{"compound": "Y4ON3", "space_group": "Pm-3m", "method": "r²SCAN", "minimum plasma frequency over polarization directions [eV]": 4.41, "intermediate-to-maximum principal plasma frequency ratio": 1, "solar-weighted absorptance of a planar surface [%]": 50, "T_vis (daylight, 200 nm thick film) [%]": 41, "localised surface plasmon Q factor (−ε1/ε2) for 555 nm light": 0.00, "power reflection coefficient at 555 nm [%]": 6}
{"compound": "RbLiMg5Zn2Te8", "space_group": "Cm", "method": "HSEsol", "average volume per atom [Å^3/atom]": 37.6}
{"compound": "TiCrOs6B16", "space_group": "P-6m2", "method": "r²SCAN", "formation energy from the elements [eV atom⁻¹]": -0.34}
{"compound": "Sn4WO11", "space_group": "P-1", "method": "r²SCAN", "average volume per atom [Å^3/atom]": 12.0}
{"compound": "Sr2Ta2O7", "space_group": "Fd-3m", "method": "PBE0", "formation energy from the elements [eV atom⁻¹]": -3.12}
{"compound": "NdAsSe", "space_group": "P2_1/m", "method": "HSE", "remark": "4f levels left out", "computed energy gap [eV]": 0.19}
{"compound": "BaSeF", "space_group": "C2/m", "method": "r2SCANh", "formation energy from the elements [eV atom⁻¹]": -2.85}
{"compound": "NbCuGa2", "space_group": "P4/mmm", "system": "(211) surface", "method": "r²SCAN", "surface energy γ [J m⁻²]": 1.77}
{"compound": "BaSn7S8", "space_group": "Cm", "system": "temperature: 300", "method": "r2SCAN+rVV10", "r2SCAN-BTE phonon thermal conductivity at room temperature, maximised over all directions [W/mK]": 1.55, "Tr(κL)/3 of the isotopically pure material at room temperature (BTE, r2SCAN functional) [W/mK]": 1.15, "relative weight of four-phonon processes in the scattering of heat-conducting phonons at room temperature (r2SCAN Boltzmann transport) [%]": 13.5, "cutoff MFP giving half of the total lattice thermal conductivity at room temperature by the BTE with the r2SCAN meta-GGA [nm]": 29.4, "aa component of the lattice thermal conductivity tensor at room temperature (BTE with r2SCAN force constants) [W/mK]": 1.08, "lattice thermal cond. κ_latt ∥ b (T = 300 K, r2SCAN, Boltzmann eq.) [W/mK]": 1.55}
{"compound": "Cd2In6Sn2AsP9", "space_group": "C2", "method": "r2SCAN+rVV10", "density [g/cm^3]": 4.88, "energy above the convex hull of competing phases [meV atom⁻¹]": 5, "E_coh per atom [eV atom⁻¹]": 3.30}
{"compound": "TmMgS2", "space_group": "Fd-3m", "system": "(100) facet", "method": "r²SCAN", "work function φ [eV]": 2.15}
{"compound": "lutetium stannate", "space_group": "Fd-3m", "method": "r²SCAN", "incompressibility [GPa]": 192}